Simulation summary

- α-cristobalite SiO2(101) with 4.9 single silanols per nm², band of the symmetric Ru-C stretch of CH bonded to two C and Ru (one mode per cell) at the reacting site before the step O-Ru(C5H5)* + H2O + H2O → O-Ru(OH)* + CpH + H2O (earlier: RuCp2 binds at O-H and loses Cp as CpH), 1.6 nm² cell: r²SCAN+rVV10 mean internuclear distance r of the bonds taking part in the stretch 2.116 Å, axial component of the bond's Cartesian interatomic force constant 8.6 eV/Å²
- rutile tin(IV) oxide [No. 136], (In_Sn + Sb_Sn) complex, ground-state structure at each charge state q: HSE06 (remark: not checked against measurements) defect relaxation volume for q = 0 1.3 Å3, biaxial strain coefficient of the formation energy, (001) plane, tensile strain positive, charge state q = 0 -14 meV/%, slope of defect formation energy vs. axial tensile strain, uniaxial stress in the [100] direction, q = 0 -3 meV/%
- zinc-blende SiGe [F-43m], Cr on Si's site, an ordered alloy, charge -1, spin 3/2, about C3v symmetry, nucleus: Cr with 4 Ge at 2.45 to 2.46 Å, part of the defect and with the most spin: r²SCAN on HSE06 geometries (remark: transition-metal guests' couplings missed their lab check; may be spin-contaminated; the orbital term is left out, and may be large; in a test radical the isotropic part was over 25% off the all-electron value) isotropic ⁵³Cr hyperfine coupling constant -4.33 MHz, b(⁵³Cr) (hyperfine convention A∥ = a_iso + 2b) -3.43 MHz
- polar o-ZrO2 co-doped on the cation sublattice with Mg (3.12%) and W (3.12%), zero external stress, one special quasi-random Zr30MgWO64 cell, domain-wall-free switching with interchange of the spacer and polar layers: GGA-PBEsol (remark: not checked against measurements) end-point energy difference of the switching path (final minus initial) at fixed dopant arrangement -1.1 meV per formula unit, Ps along c (ΔP/2) 53.4 μC/cm2
- the first transition state in the aqueous cleavage of the Si-O bond of Si(CH3)(OH)2-OSi(OH)3 (a cluster model of a low-k organosilicate) by HF2⁻ with NH4⁺, 3 further explicit waters, etchant at 1 mol/L, its parts already together, associative path; at this point: Si-F forms and 2 H transfers: B3LYP-D4/C-PCM Si–O(leaving group) distance 1.651 Å, abs(ν_imag) 155 cm-1, Si···F distance for the bond being formed 2.155 Å, angle between the incoming and leaving groups at the reaction center 85 deg
- amorphous Ga-Zn mixed oxide with a molar Ga-to-Zn ratio of 1:5, Zn atom (bonded to 3 O; to 4 O without the defect; 2.29 Å from the defect) at an O vacancy (charge +2; the missing O was bonded to 1 Ga and 2 Zn; nearest metals Zn at 2.2 Å, Zn at 2.3 Å, Ga at 2.7 Å, Ga at 3.1 Å and Zn at 3.3 Å): LAK on r²SCAN geometries (remark: such values missed their lab check; a learned potential made the glass; includes a lasting rearrangement of the glass) C_Q (e²qQ/h) of ⁶⁷Zn 54.6 MHz
- amorphous phase of In-Ga-Zn-O with 2:3:1 cation stoichiometry, O atom (bonded to 2 In and 1 Ga at 1.82 to 2.23 Å), defect-free quenched configuration #7: HSE06 on r²SCAN geometries (remark: such values missed their lab check; a learned potential made the glass) oxygen-17 quadrupolar coupling C_Q -3.31 MHz
- Si2H6 adsorbed on Co/Si-terminated CoSi(100) precovered with 8.5 Cl per nm², 1.17 nm² cell: RPBE//rev-vdW-DF2 (remark: the same calculation in rev-vdW-DF2 missed its lab check on clean surfaces; the surface itself rearranges; it may split as it lands; an adsorbed state may be short-lived; it binds differently on the clean surface) change in adsorption energy relative to the clean surface (positive = weaker binding) 1.51 eV
- amorphous Ga-Zn mixed oxide with a molar Ga-to-Zn ratio of 1:2, Zn atom (bonded to 5 O; 3.93 Å from the defect) at an O vacancy (charge +2; the missing O was bonded to 3 Zn; nearest metals Zn at 1.8 Å, Zn at 1.9 Å, Ga at 3.0 Å, Ga at 3.1 Å and Ga at 3.2 Å): HSE06 on r²SCAN geometries (remark: such values missed their lab check; a learned potential made the glass; includes a lasting rearrangement of the glass; the sign means little, as η is near 1) C_Q (e²qQ/h) of ⁶⁷Zn 12.8 MHz
- transfer of the cyclopentadienyl ring from adsorbed CpHf(N(CH3)2)3 to the Hf/N-terminated HfN(100) surface to leave adsorbed Hf(N(CH3)2)3: rev-vdW-DF2 (remark: this method missed its lab check; a much lower path may exist; only an estimate, as no saddle converged) activation energy (Ea) relative to the adsorbed reactant state 1.25 eV, transition-state energy relative to the gas-phase reactant -1.09 eV
- bare Al(111), ordered monolayer of the thiol C11H25NS (R-SH → RS* + ½ H2, R = 11-aminoundecyl), 4.84 molecules per nm², 1 per cell: r²SCAN+rVV10 on rev-vdW-DF2 geometries (remark: not checked against measurements) work function of the unfunctionalized surface 4.21 eV
- aminated monoclinic HfO2(001), with 3.8 bridging NH2 and 3.8 bridging OH per nm², after adding 3.8 HF per nm², one impact of a neutral 25 eV Ar atom, normal incidence, impact parameters 0.12 Å to F (0.3 Å above the surface) and 1.94 Å to Hf (0.8 Å below), slab at 0 K, depth measured from the topmost host atom, positive inward: r²SCAN molecular dynamics (remark: the total energy wasn't well conserved; one trajectory, not a mean) rise in potential energy 292 fs into the simulation 8.66 eV, rise in potential energy 373 fs into the simulation 7.67 eV
- Hf(NMe2)4 adsorbed on fluorinated hexagonal La2O3(0001), with 15.0 F per nm², coverage 0.83 per nm², intact: RPBE-D3//r²SCAN+rVV10 (remark: not checked against measurements; one of several forms of this termination; the surface is metastable, as it has a lower form) adsorption energy, negative when adsorption is favourable -1.41 eV
- Mg_Mo defect at a depth of 2.3 Å in Mo/Si-terminated tetragonal MoSi2(110): r²SCAN+rVV10 on rescaled rev-vdW-DF2 geometries (remark: the same calculation in rev-vdW-DF2 missed its lab check on pure metals) reaction energy ΔE for host + Mg(s) → Mg-substituted host + Mo(s) 3.15 eV, segregation energy E_seg with respect to the same type of site at a depth of 4.6 Å (negative if this site is favoured) -0.32 eV
- 4H-SiC(0001):H (one H per top Si atom) following adsorption of 3.1 HCl per square nanometre, cell area 0.98 nm²: HSE06//r²SCAN+rVV10 (remark: a rebuilt layer, which a real surface needn't reach; on the hexagonally stacked one of this polytype's two terraces; r2SCAN+rVV10 missed its lab check on level shifts) valence-band maximum (VBM) of the upper half-slab on the absolute vacuum scale -6.55 eV, lowest unoccupied state in the upper half of the slab, referenced to the vacuum level -3.30 eV
- ZrSiO4 [I41/amd], W on Si's site: r²SCAN with HSE06 band edges (remark: a further charge may be stable; the carriers may be the host's own; a charge may not be stable) lowest stable charge state -4 e
- zinc-blende InP [F-43m], Se on P's site, in its lowest form at each charge: HSE06 isotropic elastic dipole in charge state +1 with the Fermi level at the VBM (positive for lattice expansion) 3.8 eV
- bixbyite In2O3 [Ia-3], Ga on In's site next to Mo on In's site, charge +2, spin 1/2, on the In site with 6 O at a mean 2.19 Å and the In site with 6 O at a mean 2.19 Å, about C1 symmetry: PBEsol on HSE06 geometries total gallium spin population 0.00 electrons, total indium spin population 0.11 electrons, total molybdenum spin population 0.62 electrons, total oxygen spin population 0.26 electrons
- amorphous In-Ga-Zn oxide (In:Ga:Zn = 3:1:1), Ga atom (bonded to 5 O; 3.99 Å from the defect) at interstitial H (charge +1; as a hydroxyl; nearest metals In at 2.4 Å, Zn at 2.5 Å, Zn at 2.6 Å, In at 2.6 Å and In at 2.6 Å): r²SCAN (remark: not checked against measurements; a learned potential made the glass; without the cell's charged background, about 0.2 eV higher per unit of positive charge; with the core hole its sign may differ) Ga 1s BE shift (initial state only) vs. mean Ga BE of the defect-free film 0.11 eV, initial-state Ga 1s core-level binding energy shift relative to the same atom in the defect-free structure 0.06 eV
- amorphous InGaZnO4 generated with a cooling rate of 3 K/ps, O atom (bonded to 2 In and 1 Ga; 2.82 Å from the defect) at an O vacancy holding one H (charge -1; as H on metal; the missing O was bonded to 3 Ga; nearest metals Ga at 1.7 Å, Ga at 2.0 Å, Ga at 2.2 Å, Ga at 3.0 Å and Zn at 3.3 Å): r²SCAN (remark: such values missed their lab check; a learned potential made the glass; metals trap two of the electrons, and in HSE06 such forms are almost never as stable as charge +1) oxygen-17 quadrupolar coupling C_Q -4.36 MHz, electric-field-gradient (EFG) asymmetry η 0.80
- baddeleyite (zirconium(IV) oxide), (Al_Zr + Cl_O) complex, ground-state structure at each charge state q: HSEsol (remark: not checked against measurements) charge-state transition level (0/-) referenced to the VBM 5.12 eV, dε(0/-1)/dP, referenced to the VBM 20 meV/GPa, pressure coefficient of the (0/-1) transition level relative to the conduction band, as depth below the CBM -13 meV/GPa
- zinc-blende gallium monoarsenide, Mo_i, total magnetic moment 1 μB for q = +1 and 0 μB for q = 0: DD-r²SCAN (remark: such barriers missed their lab check, and real ones can be far lower) electron capture barrier Eb (classical, CCD, initial charge state q = +1) 0.24 eV, Marcus barrier for conduction-band electron capture by the +1 charge state 0.17 eV, Marcus-theory energy barrier to hole capture, initial charge 0 0.69 eV
- freestanding (101)-oriented tetragonal Hf0.5Zr0.5O2 (P42/nmc) thin film with a thickness of 3 cation layers, hkl for a 3.6 × 3.6 × 5.2 Å cell, Hf/Zr planes alternating, 4 × (O → 2 F) per face per 45 Å²: r²SCAN+rVV10 (remark: not checked against measurements; it may have no barrier to the lower form; only metastable) mean d(M–O_4c) on the lower-E_vac face 2.22 Å, average Bader charge of O bonded to 4 cations at the surface with the lower vacuum level -1.35 e
- clean GaN(10-10), ordered monolayer of the amine C8H19N (R-NH2 → RNH2*, R = octyl), 4.06 molecules/nm², 2 per cell: optB88-vdW on rev-vdW-DF2 geometries (remark: not checked against measurements; protons moved, so the layer isn't quite the equation's product) SAM formation energy per molecule vs the unfunctionalized surface and gas-phase precursor (negative if exothermic) -2.82 eV